crystal; space group; functional; result
ZnGa2AlAs4; I-42m; r2SCAN; "mean Bader charge (Zn) 0.55 e; mean Bader charge (Ga) 0.74 e; mean Bader charge (Al) 2.03 e; mean Bader charge (As) -1.02 e"
Rb4PmAc3O8; R-3m; r2SCAN; "hole mass (in the ab plane) 1.2 m_e; hole mass (along c) 2.9 m_e"